First-principles data

| Crystal | Symmetry | Method | Result |
|---|---|---|---|
| NiPtF6 | Fm-3m | r2SCAN+U | formation energy -1.8 eV/atom |
| Ca4SSb2 | I4/mmm, tetragonal | r2SCAN+rVV10 | formation energy -1.5 eV/atom |
| lithium thallium cadmium bromide (Li3Tl3CdBr8) | R-3m, rhombohedral | r2SCAN+rVV10 shifted to the HSE06 gap | refractive index extrapolated to infinite wavelength 2.04; ε∞ 4.15; 589 nm refractive index 2.11; Δn (long-wavelength limit) 0.105; Δn(589 nm) 0.124; Abbe number 19 |
| iron niobium nitride (FeNbN) | P4/nmm, tetragonal | r2SCAN | real relative permittivity (n² − k²) at 633 nm 3.4; imaginary relative permittivity (2nk) at 633 nm 19 |
| C24H28B2CaN16O2 | P-1, triclinic | r2SCAN+rVV10 | ratio of bulk modulus to shear modulus 2.23; longitudinal sound velocity vL 3.96 km s⁻¹; shear sound velocity 2.10 km s⁻¹; Debye velocity 2.34 km s⁻¹; Debye temperature (ΘD) 323 K; minimum lattice thermal conductivity 0.97 W/m·K |
| cesium yttrium zinc bromide (CsYZnBr6) | P312, trigonal | r2SCAN+rVV10 | formation energy relative to the convex hull 68 meV per atom; cohesive energy 3.46 eV/atom; density ρ 3.75 g/cc |
| intermetallic Ta3Mn8Al | P3m1, trigonal | r2SCAN | Ta-5d N(EF) per eV per Ta atom 0.57; Mn-3d N(EF) per eV per Mn atom 0.52; Al-3p N(EF) per eV per Al atom 0.12 |
| intermetallic LaCu2Ga5 | Immm, orthorhombic | r2SCAN | L* (CIELAB colour) 86; CIELAB red-green coordinate a* -1; color parameter b* 2; chroma (C*ab) 2 |